## polar Pca2_1 HfO₂(111) slab between the (0001) faces of two cobalt electrodes shorted together, 6-cation-plane film, Co (hcp) strained to match, abrupt contacts, single-domain state, P vs. cubic fluorite
r2SCAN+rVV10 results
remark: this method missed its lab check; an electrode reconstructed; includes any change in the interface's bonding
electron barrier change ΔΦ_n upon polarization switching (away from the electrode minus toward it): -0.13 eV
effective screening length λ_eff: -0.017 Å

## metal-ferroelectric-metal stack of (111)-oriented Pca2_1 Hf₀.₅Zr₀.₅O₂ and Pt(111) electrodes at zero bias, 6 cation planes thick, ordered alloy, fcc Pt strained to fit the film, abrupt single-domain model, polarization counted from cubic fluorite, with 1/2 O removed and 1/2 N added for each outermost cation at its top interface, at the bottom electrode
r2SCAN+rVV10 results
remark: this method missed its lab check; an electrode reconstructed; includes any change in the interface's bonding
electron barrier change ΔΦ_n upon polarization switching (away from the electrode minus toward it): 0.06 eV
effective screening length λ_eff: 0.009 Å

## metal-ferroelectric-metal stack of (001)-oriented Pca2_1 Hf₀.₅Zr₀.₅O₂ and Rh(001) electrodes at zero bias, monodomain ordered-alloy ferroelectric 8 cation layers thick, fcc Rh constrained to its in-plane lattice, abrupt interfaces, polarization with respect to Fm-3m fluorite
RPBE on r2SCAN+rVV10 geometries results
remark: the same calculation in r2SCAN+rVV10 missed its lab check; the electrode is strained by up to 6.2%; an electrode reconstructed; includes any change in the interface's bonding
electron barrier change ΔΦ_n upon polarization switching (away from the electrode minus toward it): -0.65 eV

## polar Pca2_1 HfO₂(001) slab between the (110) faces of two tungsten electrodes shorted together, 8 cation planes thick, bcc W strained to fit the film, abrupt single-domain model, polarization counted from cubic fluorite, with 1/2 O removed and 1/2 N added for each outermost cation at its top interface, at the top electrode
PBEsol on r2SCAN+rVV10 geometries results
remark: the same calculation in r2SCAN+rVV10 missed its lab check; includes any change in the interface's bonding
electron barrier change ΔΦ_n upon polarization switching (away from the electrode minus toward it): 0.35 eV

## shorted metal/AlN/metal structure ((0001)-oriented wurtzite film, Ru(0001) electrodes), 8 cation planes thick, hcp Ru strained to fit the film, abrupt single-domain model, with 1/3 H added for each outermost cation at its top interface, at the top electrode
PBEsol on r2SCAN+rVV10 geometries results
remark: the same calculation in r2SCAN+rVV10 missed its lab check; sensitive to the k-mesh; includes any change in the interface's bonding
electron barrier change ΔΦ_n upon polarization switching (away from the electrode minus toward it): -0.05 eV

## w-Al₀.₆₇Sc₀.₃₃N(0001) capacitor (Pt(111) electrodes, shorted, V = 0), 8 cation planes thick, ordered alloy with zigzag chains of the rarer cation, fcc Pt strained to fit the film, single domain, with 1/3 O added for each outermost cation at its top interface, at the top electrode
r2SCAN+rVV10 results
remark: this method missed its lab check; an interface reacted; includes any change in the interface's bonding
electron barrier change ΔΦ_n upon polarization switching (away from the electrode minus toward it): 0.58 eV
effective screening length λ_eff: 0.024 Å

## a shorted capacitor of polar (Pca21) ZrO2 (001) between W(110) electrodes, 8 cation planes thick, bcc W strained to fit the film, abrupt single-domain model, polarization counted from cubic fluorite, with 1/2 O removed for each outermost cation at its top interface, at the bottom electrode
r2SCAN+rVV10 results
remark: this method missed its lab check; includes any change in the interface's bonding
electron barrier change ΔΦ_n upon polarization switching (away from the electrode minus toward it): -0.37 eV
effective screening length λ_eff: -0.029 Å

## polar Pca2_1 Hf₀.₅Zr₀.₅O₂(001) slab between the (110) faces of two tungsten electrodes shorted together, 8 cation planes thick, ordered alloy, bcc W strained to fit the film, abrupt single-domain model, polarization counted from cubic fluorite, with 1 O added for each outermost cation at its top interface, at the bottom electrode
LDA on r2SCAN+rVV10 geometries results
remark: the same calculation in r2SCAN+rVV10 missed its lab check; includes any change in the interface's bonding
electron barrier change ΔΦ_n upon polarization switching (away from the electrode minus toward it): -0.50 eV

## short-circuited WN(0001)/Pca2_1-HfO₂(001)/WN(0001) heterostructure with each electrode terminated by its N plane, 8 cation layers, mismatch taken up by straining the NiAs-type WN, abrupt interfaces, no domain walls, P = 0 taken at cubic fluorite
RPBE on r2SCAN+rVV10 geometries results
remark: the same calculation in r2SCAN+rVV10 missed its lab check; the electrode is strained by up to 6.7%; an electrode reconstructed; includes any change in the interface's bonding
electron barrier change ΔΦ_n upon polarization switching (away from the electrode minus toward it): -3.02 eV

## w-AlN(0001) capacitor (Cr(001) electrodes, shorted, V = 0), 8-cation-layer monodomain film, abrupt interfaces, body-centered cubic chromium strained to match
RPBE on r2SCAN+rVV10 geometries results
remark: the same calculation in r2SCAN+rVV10 missed its lab check; sensitive to spin; includes any change in the interface's bonding
electron barrier change ΔΦ_n upon polarization switching (away from the electrode minus toward it): -0.03 eV

## polar Pca2_1 Hf₀.₅Zr₀.₅O₂(111) slab between the (0001) faces of two ruthenium electrodes shorted together, 6 cation planes thick, ordered alloy, hcp Ru strained to fit the film, abrupt single-domain model, polarization counted from cubic fluorite, with Mo in place of all the outermost cations and 1 O added for each outermost cation at its top interface, at the bottom electrode
RPBE on r2SCAN+rVV10 geometries results
remark: the same calculation in r2SCAN+rVV10 missed its lab check; rough, as the potential in the film isn't linear; includes any change in the interface's bonding
electron barrier change ΔΦ_n upon polarization switching (away from the electrode minus toward it): -0.10 eV

## a shorted capacitor of polar (Pca21) Hf0.5Zr0.5O2 (001) between Mo(110) electrodes, 8 cation planes thick, ordered alloy, bcc Mo strained to fit the film, abrupt single-domain model, polarization counted from cubic fluorite, with 1/6 O added for each outermost cation at its top interface, at the top electrode
r2SCAN+rVV10 results
remark: this method missed its lab check; includes any change in the interface's bonding
electron barrier change ΔΦ_n upon polarization switching (away from the electrode minus toward it): -0.22 eV
effective screening length λ_eff: -0.018 Å

## shorted metal/Al₀.₆₇Sc₀.₃₃N/metal structure ((0001)-oriented wurtzite film, Ru(0001) electrodes), 8 cation planes thick, ordered alloy with zigzag chains of the rarer cation, hcp Ru strained to fit the film, abrupt single-domain model, with 1 N added for each outermost cation at its top interface, at the top electrode
TASK on r2SCAN+rVV10 geometries results
remark: the same calculation in r2SCAN+rVV10 missed its lab check; includes any change in the interface's bonding
electron barrier change ΔΦ_n upon polarization switching (away from the electrode minus toward it): 0.61 eV

## a shorted capacitor of polar (Pca21) Hf0.5Zr0.5O2 (001) between Nb(110) electrodes, 8 cation planes thick, ordered alloy, bcc Nb strained to fit the film, abrupt single-domain model, polarization counted from cubic fluorite
PBEsol with a finer k-mesh on r2SCAN+rVV10 geometries results
remark: the same calculation in r2SCAN+rVV10 missed its lab check; includes any change in the interface's bonding
electron barrier change ΔΦ_n upon polarization switching (away from the electrode minus toward it): 0.04 eV

## short-circuited VN(111)/GaN(0001)/VN(111) capacitor with a wurtzite film and N-terminated electrodes, single-domain film of 8 cation layers, sharp interfaces, rocksalt VN electrodes strained to the film lattice
LDA on r2SCAN+rVV10 geometries results
remark: the same calculation in r2SCAN+rVV10 missed its lab check; an electrode reconstructed; sensitive to spin; includes any change in the interface's bonding
electron barrier change ΔΦ_n upon polarization switching (away from the electrode minus toward it): -0.23 eV

## short-circuited ZrN(110)/Hf₀.₅Zr₀.₅O₂(001)/ZrN(110) capacitor with a ferroelectric Pca2_1 film, d = 8 cation planes, ordered cation sublattice, B1-phase ZrN strained to be commensurate with the film, one domain, abrupt junctions, P referred to the cubic fluorite parent phase
PBEsol on r2SCAN+rVV10 geometries results
remark: the same calculation in r2SCAN+rVV10 missed its lab check; the electrode is strained by up to 6.4%; an electrode reconstructed; includes any change in the interface's bonding
electron barrier change ΔΦ_n upon polarization switching (away from the electrode minus toward it): 0.24 eV

## short-circuited ZrB₂(0001)/Pca2_1-HfO₂(001)/ZrB₂(0001) heterostructure with each electrode terminated by its B plane, 8 cation layers, mismatch taken up by straining the AlB₂-type ZrB₂, abrupt interfaces, no domain walls, P = 0 taken at cubic fluorite
PBEsol on r2SCAN+rVV10 geometries results
remark: the same calculation in r2SCAN+rVV10 missed its lab check; includes any change in the interface's bonding
electron barrier change ΔΦ_n upon polarization switching (away from the electrode minus toward it): -1.09 eV

## shorted capacitor of tetragonal (P4mm) BaTiO3 (001) between Ru(0001) electrodes, 11 cation planes thick, ending in TiO2, hcp Ru strained to fit the film, abrupt single-domain model
LDA on r2SCAN+rVV10 geometries results
remark: the same calculation in r2SCAN+rVV10 missed its lab check; carriers spilled into the film in r2SCAN+rVV10, so barriers and fields reflect a pinned band edge, not the interface; includes any change in the interface's bonding
electron barrier change ΔΦ_n upon polarization switching (away from the electrode minus toward it): 0.25 eV

## tetragonal (P4mm) PbTiO₃(001) sandwiched between short-circuited Pt(001) electrodes, 17 cation planes thick, ending in PbO, fcc Pt strained to fit the film, abrupt single-domain model, with Ba in place of all the outermost cations at its top interface, at the bottom electrode
r2SCAN+rVV10 results
remark: this method missed its lab check; carriers spilled into the film in r2SCAN+rVV10, so barriers and fields reflect a pinned band edge, not the interface; includes any change in the interface's bonding
electron barrier change ΔΦ_n upon polarization switching (away from the electrode minus toward it): 0.24 eV
effective screening length λ_eff: 0.014 Å

## shorted capacitor of wurtzite Al0.67Sc0.33N (0001) on Pt(111) and under W-ended WN(0001), 8 cation planes thick, ordered alloy with zigzag chains of the rarer cation, fcc Pt and NiAs-type WN strained to fit the film, abrupt single-domain model, at the bottom electrode
PBEsol on r2SCAN+rVV10 geometries results
remark: the same calculation in r2SCAN+rVV10 missed its lab check; includes any change in the interface's bonding
electron barrier change ΔΦ_n upon polarization switching (away from the electrode minus toward it): -0.41 eV

## short-circuited HfN(110)/Hf₀.₅Zr₀.₅O₂(001)/HfN(110) capacitor with a ferroelectric Pca2_1 film, d = 8 cation planes, ordered cation sublattice, B1-phase HfN strained to be commensurate with the film, one domain, abrupt junctions, P referred to the cubic fluorite parent phase
LDA on r2SCAN+rVV10 geometries results
remark: the same calculation in r2SCAN+rVV10 missed its lab check; the electrode is strained by up to 5.1%; a band edge may be pinned at the Fermi level; electrons in the film probably pin an interface's barrier; includes any change in the interface's bonding
electron barrier change ΔΦ_n upon polarization switching (away from the electrode minus toward it): 0.50 eV

## a shorted capacitor of wurtzite Al0.67Sc0.33N (0001) between Mo(110) electrodes, 8 cation planes thick, ordered alloy with zigzag chains of the rarer cation, at -1% biaxial strain, bcc Mo strained to fit the film, abrupt single-domain model
TASK on r2SCAN+rVV10 geometries results
remark: the same calculation in r2SCAN+rVV10 missed its lab check; the electrode is strained by up to 5.3%; includes any change in the interface's bonding
electron barrier change ΔΦ_n upon polarization switching (away from the electrode minus toward it): 0.13 eV

## a shorted capacitor of polar (Pca21) ZrO2 (001) between Mo(110) electrodes, 8 cation planes thick, bcc Mo strained to fit the film, abrupt single-domain model, polarization counted from cubic fluorite, with 1/2 O removed and 1/2 N added for each outermost cation at its top interface, at the bottom electrode
RPBE on r2SCAN+rVV10 geometries results
remark: the same calculation in r2SCAN+rVV10 missed its lab check; includes any change in the interface's bonding
electron barrier change ΔΦ_n upon polarization switching (away from the electrode minus toward it): -0.03 eV

## a shorted capacitor of polar (Pca21) ZrO2 (001) between Ti-ended TiN(111) electrodes, 8 cation planes thick, rock-salt TiN strained to fit the film, abrupt single-domain model, polarization counted from cubic fluorite, with 1 O removed for each outermost cation at its top interface, at the top electrode
TASK on r2SCAN+rVV10 geometries results
remark: the same calculation in r2SCAN+rVV10 missed its lab check; a band edge is near the Fermi level in r2SCAN+rVV10, so carriers may spill into the film; electrons in the film probably pin an interface's barrier; includes any change in the interface's bonding
electron barrier change ΔΦ_n upon polarization switching (away from the electrode minus toward it): 1.38 eV